Simulation summary

scission of the Sn-O linkage in Sn(OH)$_3$-OSn(OH)$_2$CH$_3$, a cluster model for a tin-oxo photoresist, by the OH⁻ anion in water (reactants plus 3 explicit H2O, etchant conc. 1 M, hydrolysis route) was studied in ωB97M-V/SMD//B3LYP-D4 (remark: this method missed its lab check; includes the metal's uptake of water; the metal may hold too few waters; forms with a further bridge, which can be much lower, were left out), where its electronic energy of the reactant complex relative to the isolated reactants equals -189.1 kJ/mol and its electronic activation energy ΔE‡ for breaking the Sn–O bond, referenced to infinitely separated reactants equals -156.6 kJ/mol. Within ωB97M-V/SMD//B3LYP-D4, water attack on cluster-modeled SiGe (Si(GeH$_3$)(OH)$_2$-GeH$_3$) with Si-Ge bond rupture in aqueous solution (+6 explicit H2O, pure H2O, associative) (remark: this method missed its lab check) is found to have an electronic energy of the reactant complex relative to the isolated reactants of -53.0 kJ/mol, an E$_{el}$(TS1, Si-O formation) − E$_{el}$(separated reactants) of -0.6 kJ/mol, a relative electronic energy of the first intermediate (adduct, separated reactants = 0) of -6.8 kJ/mol, a ΔE(TS2, Si–Ge cleavage + H transfer) vs. separated reactants of 6.1 kJ/mol, an electronic energy of the post-cleavage intermediate Int2 (new ligand on the central atom) relative to the separated-reactant asymptote of -9.3 kJ/mol and an electronic energy ΔE of the third TS (transfer of H) measured from the isolated reactants of -9.6 kJ/mol. the aqueous cleavage of the Si-N bond of SiF3-NHSiH3 (a cluster model of silicon nitride) by HF (no further explicit waters, etchant at 1 mol/L, associative path) was studied in ωB97M-V/SMD//B3LYP-D4 (remark: this method missed its lab check), where its electronic energy of the reactant complex relative to the isolated reactants equals -12.9 kJ/mol, its electronic energy change from the isolated reactants to the first TS (silicon–fluorine bond formation and hydrogen transfer) equals 46.2 kJ/mol, its adduct-intermediate electronic energy measured from the reactants at infinite separation equals -101.0 kJ/mol and its E$_{el}$(product complex) − E$_{el}$(separated reactants) equals -46.7 kJ/mol. the aqueous cleavage of the Ge-O bond of Ge(OH)3-OH by HF (3 further explicit waters, etchant at 1 mol/L, associative path) was studied in ωB97M-V/SMD//B3LYP-D4 (remark: this method missed its lab check), where its electronic energy of the reactant complex relative to the isolated reactants equals -33.6 kJ/mol. the aqueous SiF$_3$-OSiH$_3$ + OH⁻ reaction (Si–O cleavage, SiO$_2$ cluster model) (1 further explicit water, etchant at 1 mol/L, associative path) was studied in ωB97M-V/SMD//B3LYP-D4 (remark: this method missed its lab check; with so few waters the separated reactants lie too high, so the etchant seems too reactive), where its electronic energy of the reactant complex relative to the isolated reactants equals -13.5 kJ/mol, its adduct-intermediate electronic energy measured from the reactants at infinite separation equals -167.6 kJ/mol, its ΔE(TS2, Si–O cleavage + H transfer) vs. separated reactants equals -76.8 kJ/mol and its E$_{el}$(product complex) − E$_{el}$(separated reactants) equals -162.3 kJ/mol. the aqueous cleavage of the Si-O bond of Si(OH)3-OAs(OH)2 (a cluster model of arsenic-doped oxide) by HF with HCl (3 extra explicit H2O, [preassociated etchant] = 1 M, associative mechanism) was studied in ωB97M-V/SMD//B3LYP-D4 (remark: this method missed its lab check), where its electronic energy of the reactant complex relative to the isolated reactants equals -64.8 kJ/mol, its electronic energy change from the isolated reactants to the first TS (silicon–fluorine bond formation and hydrogen transfer) equals -21.7 kJ/mol, its relative electronic energy of the first intermediate (adduct, separated reactants = 0) equals -71.1 kJ/mol, its electronic energy of the hydrogen-transfer transition state (TS2) referenced to the infinitely separated reactants equals -47.3 kJ/mol, its ΔE$_{elec}$ of INT2 (adduct) vs. separated reactants equals -52.9 kJ/mol and its electronic energy ΔE of the third TS (transfer of H) measured from the isolated reactants equals -39.1 kJ/mol. Within ωB97M-V/SMD//B3LYP-D4, the aqueous cleavage of the Ge-Ge bond of Ge(GeH3)2(OH)-GeH3 (a cluster model of germanium) by OH⁻ with N(CH3)4⁺ (3 further explicit waters, etchant at 1 mol/L, its parts already together, direct path with no adduct) (remark: this method missed its lab check) is found to have an electronic energy of the reactant complex relative to the isolated reactants of -66.0 kJ/mol, a ΔE$_{el}$(INT, bond cleaved, new group on the central atom) vs. separated reactants of -20.9 kJ/mol, an electronic energy of the hydrogen-transfer transition state (TS2) referenced to the infinitely separated reactants of 16.9 kJ/mol and an E$_{el}$(product complex) − E$_{el}$(separated reactants) of -49.1 kJ/mol.